First-principles data

| Compound | Space group | System | Theory | Remark | Result |
|---|---|---|---|---|---|
| monoclinic SnHfCa2N4 (111) | P2/m, no. 10 | outermost layer 2 N, subsurface Ca2HfSn, from the bulk band edges | DFT (r2SCAN) | - | electron affinity χ 2.20 eV |
| orthorhombic In2AgLa (001) | Cmcm, no. 63 | outermost layer LaAg, subsurface In | DFT (r2SCAN) | - | work function 2.66 eV |
| orthorhombic Co2CaO4 | Pnma, no. 62 | point defect La_Ca | r2SCAN with HSE06 band edges | further charges may be stable | no. of unpaired e⁻ (charge +1) 0.00; no. of unpaired e⁻ (charge 0) 1 |
| monoclinic Ca2Sb2S5 | P21/c, no. 14 | point defect Pr_Ca, crystallographic site 4e, x/a = 0.33, y/b = 0.23, z/c = 0.17 | r2SCAN+rVV10 with HSE06 band edges | further charges may be stable; 4f levels left out | (1+/0) donor level above the valence band 1.83 eV; (1+/0) donor level below the conduction band 0.31 eV |
| rhombohedral RhBa4O6 (11-20) | R-3c, no. 167 | outermost layer 2 Ba, subsurface 2 O | DFT (r2SCAN) | - | m_loc of the uppermost Rh sites 0.49 Bohr magnetons |
| orthorhombic SrBa2O3 | Immm, no. 71 | point defect Li_Sr | r2SCAN with HSE06 band edges | - | emission FWHM at 300 K for electron capture in charge state 0 0.49 eV |
| orthorhombic tin(II) sulfide (SnS) | Cmcm, no. 63 | (001) surface, outermost layer SnS, subsurface SnS | r2SCAN+rVV10 | - | surface energy σ 0.26 J/m2 |
| monoclinic IrY3I3 | P21/m, no. 11 | - | r2SCAN+rVV10 | - | DOS at E_F with SOC 0.39 per eV per atom |
| rhombohedral Sc4Ba3O9 | R-3m, no. 166 | point defect Fe_Sc, Wyckoff position 6c at (0, 0, 0.28) | r2SCAN with HSE06 band edges | further charges may be stable | (2+/1+) double donor level above the valence band 1.15 eV; (2+/1+) double donor level below the conduction band 3.80 eV; (1+/0) donor level above the valence band 1.23 eV; (1+/0) donor level below the conduction band 3.72 eV; (0/1-) acceptor level above the valence band 3.42 eV; (0/1-) acceptor level below the conduction band 1.54 eV |
| rock-salt protactinium nitride (110) | - | outermost layer half a plane of PaN, subsurface PaN | DFT (r2SCAN) | - | out-of-plane displacement of outer protactinium atoms (positive away from the slab centre) -0.26 Å; out-of-plane displacement of outer nitrogen atoms (positive away from the slab centre) -0.31 Å |
| monoclinic trivanadium heptoxide (V3O7) | C2/c, no. 15 | (100) surface, outermost layer O, subsurface O and VO, from the bulk band edges | hybrid DFT (HSE06) | - | electron affinity χ 5.39 eV |
| hexagonal Te2Se | P63mc, no. 186 | point defect Vac_Se | r2SCAN+rVV10 with HSE06 band edges | further charges may be stable | PL FWHM (300 K, hole capture, initial charge 0) 0.26 eV |